Computed values

PBEsol gives ZnPt2O5 (space group Pmn21, No. 31) an E_f of -0.8 eV/atom.
r2SCAN predicts that TmMn6GaGe5 (space group Cmm2) has a V/N of 16 Å^3/atom.
r2SCAN+rVV10 gives stannous selenide (space group P41212, No. 92) a net spin moment of 0.0 μB per atom.
r2SCAN predicts that scandium monogermanide (space group Cmcm, No. 63) has a bulk modulus K of 97 GPa.
r2SCAN predicts that the (21-31) surface plane of SrAuHg4 (space group P-6, No. 174) has a specific surface energy of 0.4 J m⁻².
PBEsol gives MgTi2N3 (space group Immm, No. 71) a net spin moment of 0.0 μB per atom.
r2SCAN predicts that Ba8Al16O31 (space group P312, No. 149) has a V/N of 15 Å^3/atom.
HSE06 gives Zn3BeS4 (space group Pmn21, No. 31) a theoretical bandgap energy of 4.0 eV.